Task: estimate the LDA result for As_S in TaMoS₂Se₂ [#187] (1 of 8 replaced).
Answer: near-Fermi-level density of states (DOS, window half-width ≈ 0.4 eV) 0.418 states/eV per atom

Q: What does PBEsol give for In₃AlGa₂Sb₆ [#5]?
A: The ΔHf is -0.08 eV per atom.

Task: estimate the HSE06 result for the (0 1 0) Al₄PAs₂Sb surface [#8] (4.1 Å thick film).
Answer: electron affinity χ 3.51 eV

Task: estimate the r2SCAN result for the (1 1 0) MnPd₂Li surface [#225] (4.3 Å thick film).
Answer: DOS spin polarization near EF -7.55 % and largest local magnetic moment (spin contribution) 4.163 μB

Task: estimate the PBEsol result for P_I⁰ in CdHgPI [#25] (32-atom simulation cell).
Answer: computed largest spacing between adjacent energy levels near the Fermi level 0.758 eV and computed energy of the lowest unoccupied state relative to the highest occupied state 0.000 eV

Task: estimate the r2SCAN result for the (001) surface of TiGe2O6 [C2] (5.8 Å film) (remark: doubtful: it includes the strain energy of another functional's geometry).
Answer: specific surface energy 1.58 J m-2

Q: What does PBE give for the (001) surface of HfTi2V2N5 [Immm] (22.4 Å film) (remark: doubtful: it includes the strain energy of another functional's geometry)?
A: The specific surface energy is 2.57 J m-2.

Q: What does PW91 give for the (1 1 0) B2 iron monoaluminide surface (10.1 Å thick film)?
A: The work function Φ is 4.61 eV.

Q: What does PBEsol give for the (10-10) surface of NaSnSb [P63mc] (3.7 Å film)?
A: The VBM depth below vacuum is 4.62 eV.

Q: What does PBEsol give for Bi_Se⁰ in a sheet of BiSbSeTe₂ (20-atom simulation cell, with respect to the elemental phases)?
A: The formation energy E_f is 1.92 eV.

Task: estimate the PBEsol result for Fe₂O₃ (iron(III) oxide) [#167].
Answer: near-Fermi-level density of states (DOS, window half-width ≈ 0.2 eV) 0.792 states/eV per atom, DOS spin polarization near EF -98.52 % and largest local magnetic moment (spin contribution) 0.939 μB
In the lab, Fe2O3 (α, corundum, R-3c) shows an ordered moment of 5 μB (for Fe, approximate, neutron diffraction).

Task: estimate the PBEsol result for the (0 1 0) Ni₃Sn₃Bi surface [#8] (6.1 Å thick film).
Answer: work function Φ 4.44 eV